DFT results

Task: estimate the r2SCAN+rVV10 result for a single SnSe sheet adopting the SnS crystal structure (at +1% biaxial strain, uniform polarization reversal at fixed lattice, at the transition state) (remark: not checked against measurements).
Answer: shortest Sn-Se distance (Sn with 5 neighbors) 2.67 Å and longest Sn-Se distance (Sn with 5 neighbors) 3.35 Å